First-principles data

Calculations on KRbCoF6 in F-43m with rSCAN (remark: doubtful: it includes the strain energy of another functional's geometry) yield a mixing enthalpy with respect to Fm-3m Rb₂CoF₆ and Fm-3m K₂CoF₆ of 3.994 meV/atom.